Lu-doped wurtzite AlN with Lu on 16.7% of cation sites, (0001) film at +3% biaxial strain, one quasi-random Al40Lu8N48 cell by r²SCAN+rVV10 (remark: not checked against measurements) → stiffened longitudinal acoustic velocity along c 7.86 km s⁻¹